Calculated properties

r²SCAN on r²SCAN+rVV10 geometries predicts that reacted O2 (inserted into a surface Ge-Ge bond) on (2×1)-reconstructed Ge(100) surface with one Ge–OH and one Ge–H per dimer, all Ge–OH on the same side of the row (0.78 nm⁻² coverage) (remark: other products may be lower) has an adsorbate-induced vacuum level shift relative to the adsorbate-free surface of 0.15 eV.

r²SCAN on r²SCAN+rVV10 geometries predicts that reacted HF (split into F (on Al) and H (on O)) on hydroxylated (1-102) surface of α-Al2O3 with OH coverages of 4.1 nm⁻² (terminal) and 4.1 nm⁻² (bridging) (0.82 nm⁻² coverage) (remark: other products may be lower) has an adsorbate-induced vacuum level shift relative to the adsorbate-free surface of 0.03 eV.

r²SCAN on r²SCAN+rVV10 geometries gives reacted SiF4 (split into F3Si (on Ga and O) and F (on Ga)) on bare (010)-oriented β-Ga2O3 surface (0.73 nm⁻² coverage) (remark: the surface is metastable, as it has a lower form; other products may be lower) an adsorbate-induced vacuum level shift relative to the adsorbate-free surface of 0.08 eV.